Simulation summary

A pair made of Y at the Hf position and Nb at the Hf position in monoclinic HfO₂ (charge -1, spin 1/2, about C1 symmetry, nucleus: Hf with 7 O at 2.01 to 2.28 Å, 3.4 Å from the atom with the most spin) was studied in PBEsol on HSE06 geometries (remark: hardly checked against measurements for such a metal; the isotropic part lacks core polarization), where its isotropic component of the ¹⁷⁷Hf hyperfine tensor equals 4.89 MHz and its dipolar ¹⁷⁷Hf hyperfine coupling constant T (A∥ = a_iso + 2T) equals 0.58 MHz.